HISS run on interstitial O near the interface of amorphous HfO2 on amorphous In3GaZn2O8, 1.0 Å into the amorphous HfO2 from interface 1, bonded to 2 Hf + 1 O + 1 Zn at charge +2, bonded to 1 Hf + 1 In + 1 Zn at charge -2 (remark: one site in one model; a metastable level in HSE06; the same calculation in HSE06 missed its lab check) finished: Fermi level above the amorphous In3GaZn2O8 VBM at which charge states 0 and -1 have equal formation energy = 2.57 eV, Fermi level above the amorphous In3GaZn2O8 VBM at which charge states -1 and -2 have equal formation energy = 1.66 eV
hybrid DFT (HSE06) run on zinc on the aluminum site near the interface of a-Al2O3 on a-In3GaZn2O8, within a-Al2O3, 1.2 Å beyond interface 2, first shell of 4 O (remark: one site in one model; a metastable level; this method missed its lab check) finished: Fermi level above the amorphous In3GaZn2O8 VBM at which charge states 0 and -1 have equal formation energy = 0.67 eV, (0/-1) charge transition level below the CBM of amorphous In3GaZn2O8 = 1.59 eV, Fermi level above the amorphous Al2O3 VBM at which charge states 0 and -1 have equal formation energy = 1.12 eV, (0/-1) charge transition level below the CBM of amorphous Al2O3 = 4.31 eV